DFT results

DD-PBE0 on HSE06 geometries gives the Mn–vacancy complex (Mn(Ga)–v(Ga)) in hexagonal gallium mononitride (charge -2, spin 3/2, about Cs symmetry, nucleus: Mn with 4 N at 1.72 to 1.99 Å, part of the defect and with the most spin) (remark: transition-metal guests' couplings missed their lab check; may be spin-contaminated; the orbital term is left out, and may be large) an isotropic ⁵⁵Mn hyperfine coupling a of -99.4 MHz and an axial ⁵⁵Mn hyperfine coupling b (A∥ = a + 2b) of -53.5 MHz.